Task: estimate the DD-PBE0 on HSE06 geometries result for hafnium-site technetium in monoclinic HfO2 (P21/c, #14) (charge -1, spin 1, about C1 symmetry, nucleus: O with 3 Hf at 2.08 to 2.13 Å, 2.66 Å from the atom with the most spin).
Answer: isotropic ¹⁷O HFCC -14.4 MHz, ¹⁷O dipolar hyperfine coupling T (A∥ = a_iso + 2T) -3.01 MHz, ¹⁷O nuclear quadrupole coupling e²Qq/h 1.57 MHz and Voronoi atomic spin population ρ 0.045 electrons